Relaxed structures from a DFT study of a Ge vacancy near the interface of Al2O3 on Ge(001)

They can include metastable forms and reference structures, such as a clean host or a free molecule. Learned potentials proposed many of the starting structures, and made any amorphous part.

A periodic cell (Al52Ge95H4O90, charge -1, net moment 1 μB), relaxed in r2SCAN:
241
Lattice="11.3521 0 0 0 11.3521 0 0.9681 0.4424 29.8057" pbc="T T T"
O 8.541 8.739 0.088
Ge 2.091 1.952 0.533
Ge 4.423 4.22 0.485
Ge 5.058 10.552 0.463
Ge 7.506 1.412 0.706
Ge 10.637 4.866 0.772
Ge 1.113 6.536 0.828
Ge 7.489 7.433 0.847
Ge 9.903 9.697 0.885
Ge 3.39 0.313 1.91
Ge 6.011 2.929 1.94
Ge 0.35 3.024 1.953
Ge 3.121 5.735 1.973
Ge 5.882 8.79 2.021
Ge 8.889 5.849 2.127
Ge 0.28 8.47 2.089
Ge 8.82 0.062 2.208
Ge 1.807 10.112 3.25
Ge 10.343 1.538 3.417
Ge 7.392 4.395 3.4
Ge 4.521 7.238 3.368
Ge 4.682 1.579 3.528
Ge 1.819 4.296 3.493
Ge 10.241 7.222 3.65
Ge 7.397 9.993 3.574
Ge 0.424 0.125 4.817
Ge 8.868 2.961 4.815
Ge 5.995 5.841 4.82
Ge 3.146 8.674 4.798
Ge 6.043 0.118 4.946
Ge 3.221 2.939 4.944
Ge 0.378 5.738 4.902
Ge 8.833 8.639 5.013
Ge 1.804 1.502 6.336
Ge 7.489 1.551 6.307
Ge 10.294 4.34 6.298
Ge 4.628 4.415 6.298
Ge 1.768 7.231 6.271
Ge 7.413 7.185 6.35
Ge 4.594 10.029 6.293
Ge 10.318 10.095 6.294
Ge 8.909 0.146 7.74
Ge 0.364 2.943 7.739
Ge 6.053 2.974 7.704
Ge 3.211 5.835 7.711
Ge 8.879 5.759 7.721
Ge 0.351 8.634 7.698
Ge 3.226 11.439 7.743
Ge 6.017 8.632 7.752
Ge 4.671 1.528 9.145
Ge 1.825 4.379 9.142
Ge 7.478 4.351 9.148
Ge 10.295 7.196 9.135
Ge 1.789 10.014 9.113
Ge 10.315 1.54 9.184
Ge 4.614 7.217 9.181
Ge 7.463 10.068 9.161
Ge 0.477 11.507 10.528
Ge 3.198 2.882 10.573
Ge 8.855 2.931 10.602
Ge 0.403 5.802 10.567
Ge 6.065 5.774 10.553
Ge 8.883 8.621 10.566
Ge 3.226 8.681 10.58
Ge 6.023 11.443 10.639
Ge 10.336 4.338 11.946
Ge 10.413 10.051 11.864
Ge 4.689 4.299 11.954
Ge 7.401 7.234 12
Ge 1.801 7.265 12.004
Ge 2.019 1.303 12.087
Ge 7.479 1.516 12.099
Ge 4.325 10.308 12.082
Ge 11.743 2.772 13.322
Ge 3.282 5.751 13.284
Ge 5.805 8.715 13.301
Ge 9.07 11.419 13.343
Ge 8.968 5.826 13.356
Ge 0.493 8.835 13.434
Ge 6.113 3.023 13.559
Ge 7.467 10.009 14.532
Ge 1.846 4.262 14.59
Ge 10.353 7.341 14.676
Ge 2.187 10.244 14.73
Ge 4.578 7.151 14.815
Ge 7.759 4.301 14.862
Ge 10.547 1.334 14.97
Ge 5.349 2.094 15.812
Ge 11.81 5.809 15.835
Ge 6.403 5.985 16.001
Ge 8.651 8.516 16.025
Ge 6.988 0.409 16.093
Ge 8.655 2.299 16.139
Ge 3.034 2.763 16.16
Ge 2.782 8.311 16.152
Ge 0.864 11.526 16.559
O 7.535 7.219 16.718
H 11.029 5.073 16.944
O 1.49 6.966 16.885
O 1.773 1.836 17.163
O 5.974 3.172 17.196
O 9.106 9.474 17.39
O 3.491 9.088 17.527
H 7.051 11.375 17.55
O 3.37 3.684 17.676
O 5.761 5.868 17.709
O 8.704 2.437 17.985
O 11.68 10.958 18.105
O 6.423 9.149 18.168
Al 5.051 4.302 18.363
Al 6.571 7.358 18.527
Al 1.774 3.137 18.596
Al 0.928 6.758 18.608
Al 4.738 9.169 18.684
Al 6.995 2.435 18.807
O 1.552 5.083 18.92
O 5.767 1.248 19.034
O 11.361 3.05 18.985
Al 8.329 9.366 18.979
O 10.675 6.221 19.341
O 1.231 8.298 19.261
O 8.085 7.594 19.421
Al 11.666 9.756 19.404
Al 9.823 2.239 19.521
O 6.477 3.938 19.579
O 5.028 7.678 19.581
O 4.27 4.814 19.848
O 10.021 9.17 19.86
O 4.42 10.415 19.907
Al 11.178 4.599 20.031
O 7.666 10.666 20.002
Al 5.984 11.327 20.127
O 8.045 1.931 20.251
O 2.435 3.008 20.251
Al 9.737 7.441 20.339
Al 2.623 4.918 20.398
O 10.197 0.714 20.55
O 9.728 3.756 20.669
O 1.32 10.7 20.707
Al 5.579 4.414 21.078
O 2.908 6.567 21.131
Al 3.064 10.475 21.075
Al 8.447 0.328 21.32
Al 4.482 7.478 21.255
O 0.985 4.97 21.359
Al 11.56 0.441 21.639
Al 8.358 3.122 21.554
O 5.622 6.108 21.675
O 11.126 7.407 21.738
O 8.745 6.948 21.822
Al 2.682 2.364 21.875
O 6.258 11.61 21.893
O 3.425 0.65 22.002
O 4.55 3.278 22.035
Al 1.345 6.637 21.954
O 3.49 8.991 21.988
O 6.225 8.497 22.109
O 0.927 1.881 22.327
O 7.206 4.204 22.284
Al 7.04 6.959 22.263
O 8.742 1.683 22.531
O 8.45 10.347 22.666
Al 4.92 0.629 23
Al 10 7.099 23.063
Al 6.748 9.829 23.122
O 11.231 10.884 23.148
O 2.555 3.242 23.485
O 1.677 6.746 23.616
Al 3.846 9.08 23.739
Al 4.279 3.454 23.786
O 5.116 10.397 23.799
O 7.365 6.426 23.94
Al 0.869 2.689 24.04
Al 9.722 10.246 23.955
Al 7.081 4.574 24.068
Al 8.837 1.832 24.246
O 10.356 5.785 24.238
O 9.95 8.455 24.182
O 4.821 1.825 24.287
O 10.266 2.888 24.404
O 4.43 7.612 24.38
O 5.279 4.771 24.5
Al 1.025 10.906 24.544
O 7.353 2.762 24.553
O 2.579 10.022 24.625
Al 12.103 5.923 24.735
O 7.115 9.102 24.843
O 1.293 1.227 25.043
O 9.005 11.572 24.976
O 0.851 4.232 25.173
Al 9.912 4.39 25.383
Al 4.885 6.342 25.427
Al 7.633 7.445 25.371
O 11.21 10.054 25.58
O 8.135 4.708 25.654
Al 10.698 8.253 25.944
Al 5.16 1.461 26.031
O 11.99 6.968 26.159
O 6.565 11.721 26.168
Al 7.287 3.239 26.318
Al 6.414 9.964 26.286
O 3.708 0.573 26.437
O 9.028 7.629 26.419
Al 3.224 10.137 26.359
O 6.329 6.865 26.466
O 2.751 3.089 26.648
Al 2.11 1.434 26.744
O 3.755 5.869 26.705
Al 8.383 11.677 26.724
O 5.637 2.973 26.796
O 8.489 2.144 26.917
O 4.862 9.591 26.94
Al 0.899 3.831 26.954
O 10.434 4.041 27.037
O 2.737 8.498 26.96
O 1.686 10.97 27.223
Al 2.129 6.824 27.276
O 7.91 9.959 27.327
Al 11.259 10.566 27.438
O 11.928 2.159 27.483
Al 3.458 4.337 27.609
O 9.977 11.739 27.558
O 10.699 8.904 27.655
Al 10.129 2.267 27.764
O 1.766 5.077 27.861
Al 8.974 8.661 27.96
Al 6.402 6.809 28.279
Al 3.875 8.603 28.425
O 6.262 5.172 28.872
O 8.003 7.452 28.913
H 5.582 10.487 28.923
O 2.609 1.361 28.999
O 2.557 7.31 28.975
O 5.249 7.781 29.047
Al 2.134 11.042 28.996
H 11.023 5.026 29.207
O 11.769 10.785 29.3
O 9.62 2.581 29.433
O 3.971 3.768 29.358
O 3.298 9.917 29.436
O 7.353 0.724 29.688

A periodic cell (Al52Ge95H4O90, charge -1, net moment 1 μB), relaxed in r2SCAN:
241
Lattice="11.3521 0 0 0 11.3521 0 0.9681 0.4424 29.8057" pbc="T T T"
O 8.534 8.734 0.087
Ge 2.077 1.957 0.531
Ge 4.406 4.22 0.489
Ge 5.045 10.558 0.467
Ge 7.493 1.416 0.707
Ge 10.622 4.87 0.772
Ge 1.098 6.539 0.827
Ge 7.475 7.435 0.852
Ge 9.893 9.701 0.883
Ge 3.375 0.319 1.911
Ge 5.997 2.931 1.941
Ge 0.335 3.028 1.952
Ge 3.107 5.739 1.973
Ge 5.869 8.796 2.023
Ge 8.875 5.852 2.13
Ge 0.268 8.474 2.088
Ge 8.807 0.064 2.207
Ge 1.793 10.117 3.25
Ge 10.329 1.541 3.416
Ge 7.377 4.399 3.401
Ge 4.507 7.243 3.367
Ge 4.668 1.584 3.53
Ge 1.803 4.301 3.493
Ge 10.227 7.228 3.649
Ge 7.383 9.998 3.575
Ge 0.41 0.13 4.816
Ge 8.854 2.966 4.814
Ge 5.981 5.846 4.82
Ge 3.132 8.679 4.797
Ge 6.029 0.123 4.946
Ge 3.206 2.945 4.944
Ge 0.363 5.744 4.901
Ge 8.82 8.644 5.013
Ge 1.789 1.508 6.335
Ge 7.475 1.557 6.306
Ge 10.279 4.346 6.296
Ge 4.613 4.421 6.298
Ge 1.753 7.236 6.27
Ge 7.398 7.191 6.349
Ge 4.58 10.034 6.292
Ge 10.304 10.101 6.293
Ge 8.894 0.153 7.739
Ge 0.35 2.95 7.737
Ge 6.039 2.98 7.703
Ge 3.197 5.841 7.71
Ge 8.864 5.764 7.719
Ge 0.337 8.64 7.697
Ge 3.212 11.445 7.742
Ge 6.002 8.638 7.752
Ge 4.656 1.535 9.143
Ge 1.81 4.386 9.14
Ge 7.463 4.357 9.147
Ge 10.28 7.202 9.133
Ge 1.775 10.02 9.111
Ge 10.301 1.547 9.182
Ge 4.599 7.223 9.18
Ge 7.448 10.075 9.159
Ge 0.463 0.162 10.525
Ge 3.184 2.889 10.57
Ge 8.84 2.938 10.6
Ge 0.389 5.809 10.565
Ge 6.05 5.78 10.552
Ge 8.868 8.628 10.563
Ge 3.212 8.688 10.579
Ge 6.008 11.45 10.637
Ge 10.321 4.346 11.943
Ge 10.399 10.058 11.86
Ge 4.674 4.305 11.952
Ge 7.386 7.241 11.996
Ge 1.786 7.272 12.002
Ge 2.005 1.31 12.084
Ge 7.465 1.522 12.096
Ge 4.31 10.315 12.08
Ge 11.729 2.78 13.318
Ge 3.267 5.758 13.283
Ge 5.79 8.723 13.298
Ge 9.057 11.424 13.338
Ge 8.953 5.836 13.351
Ge 0.477 8.841 13.431
Ge 6.097 3.028 13.556
Ge 7.452 10.018 14.527
Ge 1.83 4.269 14.589
Ge 10.336 7.35 14.674
Ge 2.17 10.251 14.73
Ge 4.562 7.16 14.813
Ge 7.742 4.312 14.855
Ge 10.533 1.341 14.965
Ge 5.334 2.106 15.812
Ge 11.791 5.816 15.832
Ge 6.387 5.993 15.999
Ge 8.633 8.524 16.025
Ge 6.978 0.422 16.086
Ge 8.643 2.313 16.128
Ge 3.015 2.767 16.158
Ge 2.763 8.317 16.151
Ge 0.844 11.531 16.558
O 7.523 7.223 16.718
H 11.009 5.079 16.939
O 1.471 6.971 16.884
O 1.754 1.841 17.162
O 5.957 3.213 17.171
O 9.093 9.475 17.393
O 3.465 9.091 17.531
H 7.083 11.362 17.531
O 3.346 3.691 17.674
O 5.736 5.887 17.705
O 8.689 2.458 17.973
O 11.658 10.965 18.105
O 6.399 9.156 18.151
Al 5.024 4.319 18.353
Al 6.553 7.372 18.521
Al 1.751 3.14 18.594
Al 0.907 6.766 18.606
Al 4.719 9.18 18.679
Al 6.983 2.464 18.784
O 1.526 5.087 18.918
O 5.756 1.265 18.951
O 11.339 3.053 18.985
Al 8.314 9.378 18.982
O 10.654 6.229 19.341
O 1.207 8.305 19.26
O 8.062 7.606 19.424
Al 11.644 9.765 19.404
Al 9.799 2.241 19.523
O 6.448 3.953 19.569
O 5.013 7.694 19.584
O 4.241 4.824 19.841
O 10 9.177 19.865
O 4.401 10.441 19.89
Al 11.156 4.605 20.026
O 7.631 10.677 19.988
Al 5.957 11.37 20.076
O 8.018 1.958 20.237
O 2.412 3.012 20.25
Al 9.716 7.447 20.338
Al 2.596 4.922 20.395
O 10.155 0.723 20.553
O 9.708 3.768 20.669
O 1.298 10.711 20.706
Al 5.548 4.417 21.069
O 2.883 6.574 21.125
Al 3.047 10.491 21.065
Al 4.457 7.478 21.248
Al 8.343 0.354 21.336
O 0.962 4.976 21.358
Al 8.336 3.137 21.549
Al 11.523 0.449 21.631
O 5.591 6.107 21.672
O 11.107 7.418 21.742
O 6.262 0.406 21.805
O 8.73 6.938 21.82
Al 2.659 2.364 21.873
O 3.417 0.66 21.993
O 4.527 3.284 22.032
Al 1.323 6.642 21.953
O 3.482 9.001 21.975
O 6.224 8.478 22.126
O 0.905 1.881 22.326
O 7.184 4.218 22.284
Al 7.024 6.931 22.257
O 8.715 1.701 22.53
O 8.392 10.361 22.692
Al 4.947 0.666 22.951
Al 9.981 7.104 23.064
O 11.207 10.888 23.143
Al 6.754 9.749 23.193
O 2.535 3.242 23.485
O 1.666 6.745 23.614
Al 3.849 9.106 23.721
O 5.14 10.42 23.738
Al 4.259 3.458 23.784
O 7.349 6.423 23.943
Al 0.849 2.691 24.038
Al 9.703 10.257 23.952
Al 7.06 4.573 24.071
Al 8.82 1.84 24.245
O 10.339 5.794 24.241
O 9.92 8.464 24.183
O 4.818 1.83 24.272
O 10.249 2.893 24.404
O 4.424 7.642 24.386
O 5.256 4.78 24.498
Al 1.015 10.91 24.532
O 7.339 2.77 24.56
O 2.582 10.038 24.613
Al 12.088 5.927 24.733
O 7.094 9.075 24.887
O 1.276 1.23 25.04
O 8.995 11.581 24.979
O 0.832 4.236 25.172
Al 9.899 4.394 25.385
Al 4.864 6.355 25.423
Al 7.626 7.412 25.394
O 11.208 10.054 25.574
O 8.12 4.718 25.66
Al 10.686 8.259 25.943
Al 5.153 1.46 26.015
O 11.976 6.973 26.156
O 6.555 11.714 26.17
Al 7.274 3.246 26.326
Al 6.408 9.96 26.324
O 3.699 0.578 26.426
O 9.022 7.623 26.432
Al 3.211 10.142 26.356
O 6.311 6.852 26.476
O 2.737 3.096 26.643
Al 2.1 1.439 26.738
O 3.734 5.876 26.699
Al 8.374 11.683 26.727
O 5.624 2.971 26.791
O 8.474 2.149 26.924
O 4.845 9.596 26.95
Al 0.885 3.834 26.953
O 10.42 4.044 27.038
O 2.72 8.505 26.958
O 1.679 10.976 27.221
Al 2.113 6.83 27.273
O 7.908 9.964 27.345
Al 11.252 10.572 27.433
O 11.918 2.163 27.483
Al 3.441 4.344 27.606
O 9.971 11.744 27.553
O 10.692 8.911 27.653
Al 10.118 2.271 27.765
O 1.75 5.082 27.86
Al 8.97 8.661 27.973
Al 6.386 6.807 28.288
Al 3.857 8.607 28.427
O 6.25 5.17 28.878
O 7.987 7.454 28.918
H 5.565 10.492 28.929
O 2.6 1.365 28.997
O 2.539 7.315 28.973
O 5.23 7.782 29.048
Al 2.122 11.047 28.995
H 11.007 5.031 29.208
O 11.757 10.79 29.297
O 9.61 2.582 29.435
O 3.955 3.774 29.355
O 3.282 9.919 29.441
O 7.339 0.728 29.688

A periodic cell (Al52Ge95H4O90, charge -1, net moment 1 μB), relaxed in r2SCAN:
241
Lattice="11.3521 0 0 0 11.3521 0 0.9681 0.4424 29.8057" pbc="T T T"
O 8.522 8.753 0.075
Ge 5.021 10.582 0.423
Ge 2.062 1.96 0.518
Ge 4.4 4.236 0.481
Ge 7.479 1.43 0.686
Ge 10.598 4.889 0.735
Ge 1.08 6.55 0.813
Ge 7.462 7.452 0.832
Ge 9.878 9.714 0.876
Ge 3.355 0.328 1.893
Ge 5.979 2.944 1.919
Ge 0.302 3.041 1.914
Ge 3.082 5.748 1.957
Ge 5.833 8.81 1.976
Ge 8.851 5.863 2.103
Ge 0.243 8.482 2.075
Ge 8.777 0.075 2.189
Ge 1.757 10.134 3.225
Ge 4.47 7.269 3.333
Ge 10.291 1.564 3.386
Ge 7.343 4.42 3.371
Ge 4.637 1.607 3.502
Ge 1.765 4.311 3.463
Ge 7.335 10.014 3.541
Ge 10.19 7.241 3.624
Ge 0.364 0.147 4.785
Ge 8.81 2.986 4.782
Ge 5.939 5.869 4.781
Ge 3.088 8.695 4.769
Ge 5.983 0.141 4.915
Ge 3.168 2.961 4.915
Ge 0.32 5.753 4.87
Ge 8.772 8.66 4.975
Ge 1.7 7.251 6.235
Ge 1.741 1.529 6.292
Ge 7.426 1.579 6.267
Ge 10.223 4.371 6.26
Ge 4.567 4.45 6.262
Ge 7.347 7.213 6.309
Ge 4.52 10.066 6.255
Ge 10.248 10.117 6.258
Ge 3.144 0.117 7.712
Ge 8.828 0.164 7.703
Ge 0.289 2.963 7.685
Ge 5.998 3.013 7.661
Ge 8.811 5.795 7.685
Ge 3.137 5.858 7.681
Ge 0.277 8.651 7.662
Ge 5.939 8.661 7.697
Ge 4.594 1.575 9.083
Ge 10.235 1.573 9.125
Ge 1.716 4.407 9.093
Ge 7.416 4.394 9.112
Ge 10.211 7.233 9.111
Ge 4.531 7.27 9.127
Ge 1.699 10.041 9.078
Ge 7.369 10.086 9.114
Ge 0.351 0.159 10.49
Ge 3.123 2.931 10.516
Ge 5.98 5.831 10.485
Ge 11.671 5.833 10.548
Ge 3.142 8.725 10.549
Ge 8.793 8.67 10.545
Ge 8.81 2.966 10.553
Ge 5.943 11.497 10.577
Ge 10.305 4.324 11.935
Ge 4.587 4.379 11.857
Ge 7.307 7.272 11.947
Ge 10.282 10.109 11.882
Ge 1.92 1.319 11.989
Ge 7.395 1.577 12.002
Ge 1.715 7.306 11.965
Ge 4.239 10.382 12.031
Ge 3.182 5.794 13.257
Ge 8.848 5.801 13.322
Ge 5.759 8.8 13.31
Ge 11.709 2.789 13.421
Ge 5.869 2.954 13.402
Ge 11.705 8.829 13.407
Ge 8.938 11.514 13.37
Ge 4.392 1.199 14.487
Ge 7.344 10.127 14.598
Ge 1.856 4.299 14.664
Ge 7.455 4.335 14.72
Ge 10.221 7.333 14.652
Ge 1.963 10.352 14.676
Ge 4.438 7.267 14.758
Ge 10.221 1.573 15.041
Ge 11.746 5.855 15.813
Ge 6.328 0.535 15.892
Ge 6.255 6.078 15.964
Ge 8.56 8.582 16.01
Ge 3.21 2.723 16.103
Ge 2.668 8.431 16.15
Ge 7.816 2.487 16.402
Ge 0.697 0.39 16.576
O 7.458 7.252 16.667
O 1.435 7.037 16.841
H 10.994 5.14 16.954
O 1.787 1.906 17.105
H 5.955 11.495 17.314
O 6.359 3.142 17.396
O 9.098 9.485 17.379
O 3.53 9.093 17.497
O 3.595 3.537 17.67
O 5.775 5.848 17.704
O 8.683 2.313 18.049
O 11.759 10.973 18.095
O 6.46 9.155 18.198
Al 5.225 4.237 18.396
Al 6.593 7.347 18.526
Al 1.853 3.136 18.554
Al 0.971 6.745 18.583
Al 4.761 9.164 18.678
O 1.668 5.075 18.822
Al 7.034 2.407 18.999
O 11.412 3.043 18.977
Al 8.335 9.366 18.976
O 1.262 8.292 19.238
O 5.757 1.286 19.251
O 10.733 6.194 19.331
O 8.126 7.572 19.389
Al 11.699 9.755 19.394
Al 9.862 2.214 19.514
O 5.055 7.668 19.574
O 6.601 3.959 19.732
O 4.357 4.782 19.84
O 10.053 9.157 19.834
O 4.446 10.382 19.926
Al 11.204 4.566 20.02
O 7.699 10.65 20.044
O 2.485 3.004 20.228
Al 6.011 11.278 20.212
Al 2.696 4.917 20.338
Al 9.772 7.426 20.319
O 8.104 1.883 20.35
O 10.258 0.689 20.546
O 9.767 3.73 20.673
O 1.351 10.684 20.709
Al 5.616 4.422 21.136
O 2.952 6.562 21.097
Al 3.09 10.465 21.088
O 1.047 4.961 21.292
Al 4.519 7.484 21.259
Al 8.544 11.658 21.34
Al 11.61 0.435 21.649
Al 8.412 3.115 21.605
O 5.646 6.116 21.712
O 11.157 7.38 21.721
O 8.767 6.964 21.815
Al 2.72 2.38 21.869
Al 1.385 6.615 21.921
O 3.442 0.643 22.02
O 3.508 8.981 22.006
O 6.256 11.505 21.995
O 4.573 3.284 22.065
O 6.241 8.507 22.114
O 0.96 1.887 22.326
O 7.268 4.205 22.344
Al 7.067 6.972 22.283
O 8.816 1.662 22.574
O 8.497 10.332 22.675
Al 4.901 0.592 23.063
Al 10.03 7.096 23.052
Al 6.755 9.867 23.107
O 11.26 10.886 23.157
O 2.575 3.243 23.495
O 1.705 6.711 23.588
Al 4.296 3.451 23.811
Al 3.847 9.057 23.759
O 5.104 10.37 23.875
Al 0.895 2.685 24.047
O 7.391 6.434 23.956
Al 9.749 10.242 23.972
Al 7.112 4.576 24.101
O 10.376 5.778 24.231
O 9.993 8.447 24.18
O 4.827 1.82 24.317
Al 8.861 1.825 24.285
O 10.289 2.885 24.433
O 4.433 7.591 24.391
O 5.305 4.763 24.527
O 7.37 2.75 24.581
O 2.579 10.009 24.637
Al 1.04 10.906 24.557
Al 12.125 5.918 24.721
O 7.138 9.115 24.838
O 9.02 11.559 25.002
O 1.314 1.226 25.055
O 0.872 4.232 25.18
Al 9.931 4.394 25.393
Al 4.904 6.333 25.438
Al 7.646 7.463 25.373
O 11.213 10.058 25.587
O 8.153 4.705 25.677
Al 10.718 8.249 25.942
Al 5.17 1.463 26.059
O 12.014 6.969 26.144
O 6.574 11.725 26.189
Al 7.3 3.234 26.337
Al 6.418 9.966 26.274
O 9.046 7.631 26.416
Al 3.239 10.135 26.362
O 3.719 0.568 26.458
O 6.343 6.876 26.47
O 2.764 3.086 26.656
O 3.771 5.869 26.716
Al 8.39 11.67 26.743
Al 2.122 1.431 26.763
O 5.65 2.974 26.824
O 8.504 2.14 26.931
Al 0.911 3.831 26.957
O 10.45 4.048 27.049
O 2.753 8.497 26.96
O 4.875 9.589 26.954
O 1.692 10.962 27.227
Al 2.143 6.823 27.27
O 7.913 9.952 27.33
Al 11.264 10.564 27.441
O 11.935 2.159 27.491
Al 3.468 4.338 27.612
O 9.983 11.735 27.582
O 10.715 8.897 27.66
Al 10.139 2.269 27.772
O 1.777 5.078 27.864
Al 8.984 8.659 27.954
Al 6.401 6.817 28.278
Al 3.884 8.605 28.429
O 6.244 5.18 28.868
O 8.005 7.449 28.903
H 5.545 10.541 28.874
O 2.613 1.355 28.984
O 2.554 7.315 28.971
Al 2.136 11.034 28.998
O 5.254 7.785 29.064
H 10.985 5.063 29.167
O 11.771 10.79 29.305
O 9.617 2.599 29.437
O 3.96 3.769 29.36
O 3.3 9.912 29.448
O 7.324 0.752 29.661
